{"formula": "GaN", "case": "interstitial fluorine paired with substitutional calcium on the gallium site, charge -1, C1 symmetry, local vibrational mode: the 5th highest of 9, mostly of atoms other than the defect's F, in a phonon gap", "xc": "r²SCAN", "fractional contribution to the kinetic energy of the mode from one nitrogen atom located 2.36 Å from the defect fluorine": 0.59, "fraction of the mode's kinetic energy on a Ca atom 2.18 Å from the defect's F atom": 0.13, "fractional contribution of the defect's fluorine atom to the kinetic energy of the mode": 0.09, "fraction of the mode's kinetic energy on a Ga atom 2.11 Å from the defect's F atom": 0.03}